First-principles data

formula	system	theory	remark	computed ε̄_p(maj) − E_V of the in-gap Sn p level, majority spin [eV]	computed minimum energy of the majority-spin Sn p impurity band in the band gap, measured from the valence-band edge [eV]	computed top of the majority-spin Sn p impurity band in the band gap, measured from the valence band maximum [eV]	occupancy of the majority-spin Sn p level in the band gap [%]	majority-spin Sn p gap-level weight on Sn [%]
GaN:Sn (P6₃mc) with [Sn] = 6.1×10²⁰ cm⁻³ (1.39% of N sites)	neutral dopants in a periodic supercell, undoped r2SCAN lattice parameters, without SOC	TASK on r2SCAN geometries	not checked against measurements	1.30	1.24	1.37	100	34